Calculated properties

Task: estimate the DFT (r2SCAN) result for PaZrTc₂ (Fm-3m).
Answer: bulk modulus B0 170 GPa

Q: What does r2SCAN+U give for Li₂Mn₃(BO₃)₃ (P1)?
A: The bulk modulus B0 is 79 GPa.

Task: estimate the DFT (r2SCAN) result for MnFe8 (R-3).
Answer: bulk modulus B0 158 GPa

Q: What does DFT (r2SCAN) give for Y₄Ga₂O (P2₁/m)?
A: The bulk modulus B0 is 62 GPa.

Task: estimate the DFT (r2SCAN) result for CsBaNbS₄ (P2₁/m).
Answer: bulk modulus B0 15 GPa

Q: What does DFT (r2SCAN) give for Sr₄Pd₅PtP₆ (Immm)?
A: The bulk modulus B0 is 102 GPa.

Q: What does r2SCAN+D4 give for Ac₄Ir₂I (R-3m)?
A: The bulk modulus B0 is 35 GPa.

Task: estimate the DFT (r2SCAN) result for Ta₄Ga₂C (Pbam).
Answer: bulk modulus B0 201 GPa